Calculated properties

Crystal	Case	Theory	Remark	C_Q(¹¹⁵In) [MHz]	Quadrupole asymmetry parameter η
amorphous In-Zn oxide (In:Zn = 1:1)	In atom (neighbours O at 2.08, 2.17, 2.22, 2.34 and 2.36 Å; H at 1.83 Å; nearest metal Zn at 2.91 Å; 1.83 Å from the defect) at interstitial H (charge -1; as H on metal; nearest metals In at 1.8 Å, In at 1.9 Å, Zn at 2.9 Å, Zn at 3.0 Å and Zn at 3.2 Å)	LAK on r2SCAN geometries	such values missed their lab check, which had only other elements; a learned potential made the glass; usually not the lowest form at this charge	-210	0.80